Calculated properties

Crystal, Symmetry, Case, Method, Remark, Result
TaNbMo4P6, #187, "neutral vacancy on the Mo sublattice (V_Mo) (site 1 of 2), 48-atom cell", HSE06, -, average DOS within approximately ±0.4 eV of the Fermi level 0.321 states/eV per atom
Mg5In6Al(001) slab, #71, 6.8 Å film, r2SCAN, -, surface energy per unit area 0.65 J/m^2
TeS, #1, "substitutional Br impurity at the S site (Br_S) (site 1 of 3), 8.33% Br", TASK, -, calculated max. energy gap near E_F 0.471 eV; calculated energy of the lowest unoccupied state relative to the highest occupied state 0.000 eV
HfTiMoCu, #99, -, r2SCAN, -, unit-cell parameter a 3.252 angstrom; c-axis lattice parameter 6.171 angstrom
In5As2Sb3(11-20) slab, #166, 8.2 Å film, LDA, doubtful: it includes the strain energy of another functional's geometry, surface energy per unit area 0.62 J/m^2
Ir8Cu, I4/mmm, "(110) surface, 5.7 Å film", PBEsol, -, calculated VBM–CBM gap 0.00 eV
CoAsO4, #30, "neutral Co-on-As antisite defect (Co_As), 48-atom cell", GAM, -, cell spin magnetic moment 2 Bohr magnetons; max. atomic spin moment m_s 0.404 Bohr magnetons
β-Mn-type Mo3Al2C, -, "substitutional W impurity at the Mo site (W_Mo), 1 in 12", r2SCAN, doubtful: the cell may not be fully relaxed, average DOS within approximately ±0.4 eV of the Fermi level 0.620 states/eV per atom
M-type GdTaO4(110) slab, #15, 14.4 Å film, N12, -, max. atomic spin moment m_s 6.751 Bohr magnetons
Nb5Ru6Pd, #71, -, PET-OMat-S (machine-learned potential), -, E_f -0.20 eV per atom
TaNbMnRu3, #139, -, MS-PBEl, -, magnetic moment 0.74 Bohr magnetons per atom
Ba3YFe2O9, #164, "neutral interstitial Ba (Ba_i), 30-atom cell", PBEsol, -, average DOS within approximately ±0.4 eV of the Fermi level 0.392 states/eV per atom; spin polarization near E_F -55.85 %; cell spin magnetic moment 8.256 Bohr magnetons; max. atomic spin moment m_s 1.662 Bohr magnetons
SnGeSe4, #7, "neutral interstitial Ge (Ge_i), 36-atom cell, from the pure elements", r²SCAN+D3(BJ), doubtful: it includes the strain energy of another functional's geometry, E_f 1.19 eV
Ni2Zr2Ge3, Cmcm, -, N12, -, average DOS within approximately ±0.4 eV of the Fermi level 0.487 states/eV per atom
Ga6PSb2As3, #1, -, PBE0-1/3, -, V/N 24.0 Å^3/atom
Ti6NO2, #162, -, PBEsol, -, E_f -1.78 eV per atom